Calculated properties

compound, space group, theory, remark, energy of formation [eV per atom]
K3MgZn2As3O12, C2, HSE, -, -1.77
AgZn2, P63/mmc, PET-OMat-S (machine-learned potential), -, -0.04
SrRh2O6, P-31m, HSE, doubtful: it includes the strain energy of another functional's geometry, -1.09
ordered In0.375Ga0.5Al0.125As, Pm, PET-OMat-S (machine-learned potential), -, -0.29
Ba2Zr3O8, C2/m, LDA, doubtful: it includes the strain energy of another functional's geometry, -3.61
Ni8Au, I4/mmm, r2SCAN+rVV10, doubtful: it includes the strain energy of another functional's geometry, 0.06
PdPt3Si8, C2/m, GGA-PBEsol, -, -0.45
CdHg2Se2Te, Cmc21, PET-OMat-S (machine-learned potential), -, -0.30